Simulation summary

α-cristobalite SiO<sub>2</sub>(101) with a single-silanol density of 4.9 nm⁻², reaction OH* + tBuOH → OtBu* + H2O (surface group's replacement), 1.63 nm² cell by r2SCAN+rVV10 → highest occupied level of the slab (before the step, relative to vacuum) -8.31 eV, lowest unoccupied level of the slab (before the step, relative to vacuum) -1.59 eV, change in the cell's outward dipole (at the transition state, from the surface before the step) 0.49 e Å